{"formula": "BaAuRuO5", "sg": "Imma", "case": "double counting: following, kelvin: 600", "xc": "PBEsol+DMFT at 600 K, paramagnetic", "paramagnet's gap by DMFT [eV]": 0.0, "paramagnet's largest lasting local moment along one axis by DMFT [μB]": 2.2, "largest instantaneous local moment along one axis by DMFT [μB]": 2.58}
{"formula": "LiLa2RuO6", "sg": "P4_2/n", "xc": "r2SCAN", "formation energy [eV/atom]": -2.70}